Calculated properties

1. V_O defect in the interface region of Al<sub>2</sub>O<sub>3</sub> on Al<sub>0.25</sub>Ga<sub>0.75</sub>N(0001), 1.1 Å into the amorphous Al2O3 from interface 1, the Ga face, (0001), of Al0.25Ga0.75N against Al2O3, at a site bonded to 2 Al + 1 Ga: r2SCAN (remark: one site in one model; a metastable level in HSE06; a lower structure may be missing; the same calculation in HSE06 missed its lab check) transition level above valence band of Al0.25Ga0.75N (+2/+1) 1.92 eV